DFT results

Li₃SrMnN₃ [R3̄]; r2SCAN; m_e*: 3.00 mₑ
B2SO6 [Ibam]; r2SCAN; m_e*: 0.70 mₑ
Na2Zn3(SeO3)4·2H2O [C2/c]; r²SCAN+rVV10; m_e*: 3.20 mₑ
SrBi₂O₆ [P3̄1m]; r2SCAN; m_e*: 0.44 mₑ
FeV(PO₄)₂F₂ [P1̄]; r²SCAN+U; m_e*: 4.00 mₑ
KSrF₃ [Pnma]; r2SCAN; m_e*: 0.57 mₑ
Cs₃Bi₂PuS₆ [C2/m]; r²SCAN+rVV10; m_e*: 13.00 mₑ
SrAg2GeS4 [I222]; r2SCAN; m_e*: 0.28 mₑ
Li₅SbS₄Cl₂ [Amm2]; r2SCAN; m_e*: 1.40 mₑ
Sr2IF3 [C2/m]; r2SCAN; m_e*: 0.78 mₑ
rhenium pentafluoride [C2/c]; r²SCAN+rVV10; m_e*: 18.00 mₑ
cubic cesium sodium iron chloride; r²SCAN+U+rVV10; m_e*: 19.00 mₑ
sodium trisilicate [C2/c]; r2SCAN; m_e*: 0.46 mₑ
Mg₄Se₃S [Pmn2₁]; r²SCAN+rVV10; m_e*: 0.24 mₑ
RbKAgH₃ [P2₁/m]; r2SCAN; m_e*: 0.55 mₑ
NbSeCl₃ [P2/c]; r²SCAN+rVV10; m_e*: 2.00 mₑ